Within DFT (r2SCAN), an O atom (bonded to 1 Ga and 2 Zn; 2.25 Å from the defect) at an O vacancy (charge +2; the missing O was bonded to 2 Ga and 2 Zn; nearest metals Ga at 2.1 Å, Zn at 2.2 Å, Ga at 2.4 Å, Ga at 3.5 Å and Zn at 3.5 Å) in amorphous Ga-Zn oxide (Ga:Zn = 2:1) (remark: such values missed their lab check; a learned potential made the glass; includes a lasting rearrangement of the glass) is found to have a NQCC C_Q for ¹⁷O of 6.46 MHz and an electric field gradient asymmetry parameter of 0.33.
Within DFT (r2SCAN), an O atom (bonded to 1 In and 3 Zn; 3.91 Å from the defect) at interstitial H (charge -1; as H on metal; nearest metals Zn at 1.6 Å, Zn at 2.4 Å, Zn at 2.4 Å, Zn at 2.7 Å and Zn at 3.2 Å) in amorphous In-Zn oxide (In:Zn = 1:3) (remark: such values missed their lab check; a learned potential made the glass; usually not the lowest form at this charge; includes a lasting rearrangement of the glass) is found to have a NQCC C_Q for ¹⁷O of -2.69 MHz and an electric field gradient asymmetry parameter of 0.59.
Within DFT (r2SCAN), an O atom (bonded to 1 In and 2 Ga; 3.21 Å from the defect) at an O vacancy holding two H (charge 0; as two H on metals; the missing O was bonded to 1 In and 3 Zn; nearest metals Zn at 1.8 Å, In at 1.9 Å, Zn at 2.0 Å, Zn at 3.2 Å and Zn at 3.2 Å) in low-density non-crystalline InGaZnO4 (mass density 4.75 g/cm³) (remark: such values missed their lab check; a learned potential made the glass; includes a lasting rearrangement of the glass) is found to have a NQCC C_Q for ¹⁷O of 5.71 MHz and an electric field gradient asymmetry parameter of 0.35.
An O atom (bonded to 1 In and 3 Ga at 1.84 to 2.23 Å) in amorphous In-Ga oxide (In:Ga = 1:1) (defect-free, quenched sample 8) was studied in HSE06 on r2SCAN geometries (remark: such values missed their lab check; a learned potential made the glass), where its NQCC C_Q for ¹⁷O equals 1.75 MHz.
Within HSE06 on r2SCAN geometries, an O atom (neighbours Zn at 1.93 Å (which has 5 O), Zn at 1.95 Å (4 O), Ga at 2.05 Å (5 O), In at 2.47 Å (4 O); 3.47 Å from the defect) at an O vacancy (charge 0; the missing O was bonded to 1 In, 1 Ga and 1 Zn; nearest metals Ga at 1.5 Å, In at 1.8 Å, Zn at 2.5 Å, Ga at 3.3 Å and Ga at 3.5 Å) in a-In–Ga–Zn–O with cation ratio In:Ga:Zn = 1:4:1 (remark: such values missed their lab check; a learned potential made the glass) is found to have a NQCC C_Q for ¹⁷O of -2.57 MHz and an electric field gradient asymmetry parameter of 0.84.
Within DFT (r2SCAN), an O atom (bonded to 1 In and 3 Zn; 2.84 Å from the defect) at interstitial H (charge +1; as a hydroxyl; nearest metals Zn at 2.2 Å, Zn at 2.4 Å, Zn at 2.5 Å, Zn at 2.6 Å and Zn at 3.0 Å) in a-In-Zn-O (cation ratio In:Zn = 1:5) (remark: such values missed their lab check; a learned potential made the glass; includes a lasting rearrangement of the glass) is found to have a NQCC C_Q for ¹⁷O of -1.76 MHz and an electric field gradient asymmetry parameter of 0.41.
Within HSE06 on r2SCAN geometries, an O atom (bonded to 1 In and 2 Ga at 1.82 to 2.13 Å) in a-In-Ga-O (cation ratio In:Ga = 1:5) (defect-free, quenched sample 6) (remark: such values missed their lab check; a learned potential made the glass) is found to have a NQCC C_Q for ¹⁷O of 5.73 MHz.
An O atom (bonded to 3 Ga; 3.24 Å from the defect) at an O vacancy with one H 2.1 Å away (charge -1; as H on metal; the missing O was bonded to 3 Ga; the metals nearest to the vacant site are Ga at 1.5 Å, Ga at 1.6 Å, Ga at 2.1 Å, Ga at 3.2 Å and Zn at 3.3 Å) in a-Ga-Zn-O (cation ratio Ga:Zn = 5:1) was studied in LAK on r2SCAN geometries (remark: such values missed their lab check; a learned potential made the glass; metals trap two of the electrons), where its NQCC C_Q for ¹⁷O equals 5.03 MHz.